Within DFT (PBEsol), MoFe<sub>4</sub>Au (space group F-43m, #216) (-2% (001) biaxial strain) (remark: doubtful) is found to have a mean atomic volume of 12 Å3/atom.
TiMo<sub>2</sub>Ge<sub>2</sub> (space group P4/mbm, #127) was studied in DFT (PBEsol), where its mean atomic volume equals 15 Å3/atom.
Sc<sub>5</sub>SiS<sub>4</sub> (space group I4/m, #87) was studied in DFT (PBEsol), where its unit-cell parameter a equals 8.228 angstrom, its lattice parameter c equals 5.201 angstrom, its crystal density equals 3.595 g/cm³ and its mean NN distance equals 2.586 angstrom.
CaRuPb<sub>2</sub>O<sub>6</sub> (space group R3, #146) (ordered R3 structure with 71% unlike-atom pairs) was studied in hybrid DFT (HSE06) (remark: doubtful), where its calculated band-gap energy equals 0.3 eV.
La2AsBi (space group R-3m) was studied in SG4, where its electronic DOS in a window of about ±0.4 eV centered on the Fermi energy equals 0.236 states/eV per atom.
CaSnS<sub>3</sub> (space group Pm-3m, #221) (at 12 gigapascals) was studied in SevenNet-0 (machine-learned potential), where its aggregate compressional wave velocity V<sub>P</sub> equals 6.224 km/s, its transverse acoustic velocity v<sub>T</sub> in polycrystalline form equals 2.811 km/s and its Debye temperature from elastic constants equals 339.0 K.
Within DFT (PBEsol), NdIrAs (space group I41md) is found to have a crystal density of 11.11 g/cm³, a mean NN distance of 2.650 angstrom, a unit-cell parameter a of 4.042 angstrom, a lattice parameter c of 15.05 angstrom and a mean distance between the arsenic site and the 3 closest atoms of 2.425 angstrom.
LuSbO<sub>4</sub> (space group P2<sub>1</sub>/c, #14) was studied in DFT (PBEsol), where its formation energy equals -2.4 eV per atom.
Within DFT (r2SCAN), Ba<sub>2</sub>ZnGa (space group Imm2, #44) is found to have a calculated band-gap energy of 0.0 eV.
Within GLLB-SC, BaS (space group Pm-3m, #221) (at 3 gigapascals) is found to have a calculated direct band gap of 3.372 eV. When BaS (NaCl type, Fm-3m) at ambient pressure is measured, the smallest direct gap is 3.94 eV (single crystal, 2 K, direct gap at X point).
LiY<sub>2</sub>Cu<sub>2</sub> (space group P4/mbm, #127) was studied in r2SCAN+D3(BJ), where its mean atomic volume equals 21 Å3/atom.
Within DFT (PBEsol), Pb<sub>5</sub>SnS<sub>5</sub>Se (space group Pm, #6) is found to have a formation energy of -0.5 eV per atom.